First-principles data

formula	space group	method	result
MgZr6Sb2 (magnesium zirconium antimonide)	P-62m	r²SCAN	unscreened Drude plasma frequency ħω_p 2.49 eV; lowest principal unscreened plasma frequency 1.88 eV; lowest volume plasmon energy Ep 16.09 eV; total solar absorptance of an opaque surface 46 %; visible light transmittance of a 10 nm film 26 %; hyperbolic bandwidth 0.00 eV
Sr2Zn5Sn intermetallic	Cmcm	r²SCAN	unscreened Drude plasma frequency ħω_p 3.29 eV; lowest principal unscreened plasma frequency 2.75 eV; lowest volume plasmon energy Ep 11.52 eV; plasmonic figure of merit −ε′/ε″ at 633 nm 0.07; total solar absorptance of an opaque surface 38 %; visible light transmittance of a 10 nm film 23 %
Zr2Au3Al intermetallic	Fmmm	r²SCAN	unscreened Drude plasma frequency ħω_p 4.72 eV; lowest principal unscreened plasma frequency 2.93 eV; lowest volume plasmon energy Ep 13.25 eV; plasmonic figure of merit −ε′/ε″ at 633 nm 0.27; total solar absorptance of an opaque surface 39 %; visible light transmittance of a 10 nm film 22 %
RhPd5 intermetallic	P4/mmm	r²SCAN	unscreened Drude plasma frequency ħω_p 6.41 eV; lowest principal unscreened plasma frequency 6.03 eV; lowest volume plasmon energy Ep 7.92 eV; plasmonic figure of merit −ε′/ε″ at 633 nm 0.85; total solar absorptance of an opaque surface 24 %; visible light transmittance of a 10 nm film 19 %
Y5Sb4S	Immm	r²SCAN+rVV10	unscreened Drude plasma frequency ħω_p 3.08 eV; lowest principal unscreened plasma frequency 2.64 eV; lowest volume plasmon energy Ep 0.87 eV; spectral width of the transmission window above the plasmon 0.00 eV; total solar absorptance of an opaque surface 62 %; visible light transmittance of a 10 nm film 37 %
ordered Hf0.5Zr0.5Al	Amm2	r²SCAN	unscreened Drude plasma frequency ħω_p 4.62 eV; lowest principal unscreened plasma frequency 3.40 eV; lowest volume plasmon energy Ep 16.65 eV; total solar absorptance of an opaque surface 47 %; visible light transmittance of a 10 nm film 29 %; hyperbolic bandwidth 0.00 eV
Ni2Sr2As2N	C2/m	r²SCAN	unscreened Drude plasma frequency ħω_p 3.23 eV; lowest principal unscreened plasma frequency 1.67 eV; lowest volume plasmon energy Ep 14.70 eV; plasmonic figure of merit −ε′/ε″ at 633 nm 0.45; total solar absorptance of an opaque surface 49 %; visible light transmittance of a 10 nm film 58 %
Zn3AuRhNiZr3	P-6	r²SCAN	unscreened Drude plasma frequency ħω_p 3.20 eV; lowest principal unscreened plasma frequency 2.55 eV; lowest volume plasmon energy Ep 13.89 eV; total solar absorptance of an opaque surface 42 %; visible light transmittance of a 10 nm film 16 %; hyperbolic bandwidth 0.00 eV
MgCoSi (magnesium cobalt silicide)	Pnma	r²SCAN	unscreened Drude plasma frequency ħω_p 3.54 eV; lowest principal unscreened plasma frequency 3.01 eV; lowest volume plasmon energy Ep 18.02 eV; total solar absorptance of an opaque surface 45 %; visible light transmittance of a 10 nm film 27 %; hyperbolic bandwidth 0.00 eV
CrCoNi2 intermetallic	I-4m2	r²SCAN	unscreened Drude plasma frequency ħω_p 4.66 eV; lowest principal unscreened plasma frequency 4.27 eV; lowest volume plasmon energy Ep 11.76 eV; plasmonic figure of merit −ε′/ε″ at 633 nm 0.12; total solar absorptance of an opaque surface 34 %; visible light transmittance of a 10 nm film 13 %
Sr2Pt2Zn15	R-3m	r²SCAN	unscreened Drude plasma frequency ħω_p 3.99 eV; lowest principal unscreened plasma frequency 3.56 eV; lowest volume plasmon energy Ep 12.25 eV; plasmonic figure of merit −ε′/ε″ at 633 nm 0.79; total solar absorptance of an opaque surface 26 %; visible light transmittance of a 10 nm film 24 %
Mg3Pt2Al intermetallic	Fd-3m	r²SCAN	unscreened Drude plasma frequency ħω_p 4.19 eV; plasmonic figure of merit −ε′/ε″ at 633 nm 0.27; total solar absorptance of an opaque surface 37 %; visible light transmittance of a 10 nm film 25 %; average imaginary part of the interband relative permittivity (800–2500 nm) 33
YRh2Si4 (yttrium rhodium silicide)	Pnma	r²SCAN	unscreened Drude plasma frequency ħω_p 3.36 eV; lowest principal unscreened plasma frequency 1.79 eV; lowest volume plasmon energy Ep 19.29 eV; total solar absorptance of an opaque surface 50 %; visible light transmittance of a 10 nm film 23 %; hyperbolic bandwidth 0.00 eV
Ca2Rh2Bi intermetallic	C2/c	r²SCAN	unscreened Drude plasma frequency ħω_p 2.43 eV; lowest principal unscreened plasma frequency 1.77 eV; lowest volume plasmon energy Ep 11.15 eV; total solar absorptance of an opaque surface 47 %; visible light transmittance of a 10 nm film 29 %; hyperbolic bandwidth 0.00 eV
Ti3Co2Zn3	P-62m	r²SCAN	unscreened Drude plasma frequency ħω_p 3.24 eV; lowest principal unscreened plasma frequency 2.86 eV; lowest volume plasmon energy Ep 15.01 eV; total solar absorptance of an opaque surface 41 %; visible light transmittance of a 10 nm film 17 %; hyperbolic bandwidth 0.00 eV
SrPd2Sb (strontium palladium antimonide)	Pnma	r²SCAN	unscreened Drude plasma frequency ħω_p 2.53 eV; lowest principal unscreened plasma frequency 2.08 eV; lowest volume plasmon energy Ep 11.32 eV; total solar absorptance of an opaque surface 53 %; visible light transmittance of a 10 nm film 25 %; hyperbolic bandwidth 0.00 eV
SrY3Pt8	P3m1	r²SCAN	unscreened Drude plasma frequency ħω_p 2.88 eV; lowest principal unscreened plasma frequency 2.75 eV; plasmonic figure of merit −ε′/ε″ at 633 nm 0.01; total solar absorptance of an opaque surface 42 %; visible light transmittance of a 10 nm film 23 %; hyperbolic bandwidth 0.00 eV
YHfPt4Ga2 intermetallic	P-6m2	r²SCAN	unscreened Drude plasma frequency ħω_p 4.59 eV; lowest principal unscreened plasma frequency 2.58 eV; lowest volume plasmon energy Ep 13.98 eV; total solar absorptance of an opaque surface 45 %; visible light transmittance of a 10 nm film 35 %; hyperbolic bandwidth 0.00 eV
TiRu3Be8 intermetallic	P3m1	r²SCAN	unscreened Drude plasma frequency ħω_p 3.20 eV; lowest principal unscreened plasma frequency 2.38 eV; lowest volume plasmon energy Ep 21.03 eV; total solar absorptance of an opaque surface 41 %; visible light transmittance of a 10 nm film 14 %; hyperbolic bandwidth 0.00 eV
ScMgIr4 intermetallic	F-43m	r²SCAN	unscreened Drude plasma frequency ħω_p 3.63 eV; lowest volume plasmon energy Ep 15.71 eV; total solar absorptance of an opaque surface 32 %; visible light transmittance of a 10 nm film 9 %; average imaginary part of the interband relative permittivity (800–2500 nm) 63
HfNiP (hafnium nickel phosphide)	P63/mmc	r²SCAN	unscreened Drude plasma frequency ħω_p 4.44 eV; lowest principal unscreened plasma frequency 4.20 eV; lowest volume plasmon energy Ep 18.26 eV; total solar absorptance of an opaque surface 52 %; visible light transmittance of a 10 nm film 31 %; hyperbolic bandwidth 0.00 eV
Cu3Sn intermetallic	Pm-3m	r²SCAN	unscreened Drude plasma frequency ħω_p 8.34 eV; lowest volume plasmon energy Ep 15.53 eV; plasmonic figure of merit −ε′/ε″ at 633 nm 2.0; total solar absorptance of an opaque surface 23 %; visible light transmittance of a 10 nm film 36 %; average imaginary part of the interband relative permittivity (800–2500 nm) 25
TiPd5Cu4 intermetallic	P4/mmm	r²SCAN	unscreened Drude plasma frequency ħω_p 3.51 eV; lowest principal unscreened plasma frequency 3.38 eV; plasmonic figure of merit −ε′/ε″ at 633 nm 0.39; total solar absorptance of an opaque surface 37 %; visible light transmittance of a 10 nm film 22 %; hyperbolic bandwidth 0.00 eV
Ag2Pd3Se6	C2/m	r²SCAN	unscreened Drude plasma frequency ħω_p 3.32 eV; lowest principal unscreened plasma frequency 2.95 eV; lowest volume plasmon energy Ep 17.35 eV; plasmonic figure of merit −ε′/ε″ at 633 nm 0.45; total solar absorptance of an opaque surface 37 %; visible light transmittance of a 10 nm film 27 %
CuZn2Al intermetallic	Pmmn	r²SCAN	unscreened Drude plasma frequency ħω_p 7.37 eV; lowest principal unscreened plasma frequency 6.00 eV; lowest volume plasmon energy Ep 14.09 eV; plasmonic figure of merit −ε′/ε″ at 633 nm 0.16; total solar absorptance of an opaque surface 27 %; visible light transmittance of a 10 nm film 8 %
TiGeSi	Fdd2	r²SCAN	unscreened Drude plasma frequency ħω_p 5.17 eV; lowest principal unscreened plasma frequency 4.97 eV; lowest volume plasmon energy Ep 18.88 eV; total solar absorptance of an opaque surface 45 %; visible light transmittance of a 10 nm film 22 %; hyperbolic bandwidth 0.00 eV
La2AuZn intermetallic	Pmma	r²SCAN	unscreened Drude plasma frequency ħω_p 4.03 eV; lowest principal unscreened plasma frequency 3.79 eV; lowest volume plasmon energy Ep 11.89 eV; plasmonic figure of merit −ε′/ε″ at 633 nm 0.24; total solar absorptance of an opaque surface 37 %; visible light transmittance of a 10 nm film 24 %
Mg2Au9Zn3 intermetallic	C222	r²SCAN	unscreened Drude plasma frequency ħω_p 6.23 eV; lowest principal unscreened plasma frequency 5.82 eV; plasmonic figure of merit −ε′/ε″ at 633 nm 1.4; total solar absorptance of an opaque surface 22 %; visible light transmittance of a 10 nm film 26 %; hyperbolic bandwidth 0.00 eV
ScZrCu4Ga2 intermetallic	P-6m2	r²SCAN	unscreened Drude plasma frequency ħω_p 4.01 eV; lowest principal unscreened plasma frequency 2.98 eV; lowest volume plasmon energy Ep 14.27 eV; total solar absorptance of an opaque surface 49 %; visible light transmittance of a 10 nm film 22 %; hyperbolic bandwidth 0.00 eV
PdCu2 intermetallic	C2/m	r²SCAN	unscreened Drude plasma frequency ħω_p 6.34 eV; lowest principal unscreened plasma frequency 6.06 eV; plasmonic figure of merit −ε′/ε″ at 633 nm 0.58; total solar absorptance of an opaque surface 33 %; visible light transmittance of a 10 nm film 28 %; hyperbolic bandwidth 0.00 eV
ScZrTiAl intermetallic	P4/nmm	r²SCAN	unscreened Drude plasma frequency ħω_p 2.33 eV; lowest principal unscreened plasma frequency 2.28 eV; lowest volume plasmon energy Ep 15.17 eV; plasmonic figure of merit −ε′/ε″ at 633 nm 0.01; total solar absorptance of an opaque surface 39 %; visible light transmittance of a 10 nm film 20 %
ZrNbMn2 intermetallic	P4/mmm	r²SCAN	unscreened Drude plasma frequency ħω_p 4.84 eV; lowest principal unscreened plasma frequency 3.61 eV; lowest volume plasmon energy Ep 11.76 eV; total solar absorptance of an opaque surface 43 %; visible light transmittance of a 10 nm film 27 %; hyperbolic bandwidth 0.00 eV